We ran r2SCAN on Pb2SnTe4Zn in #123 and found that its V/N is 31.8 Å³/atom.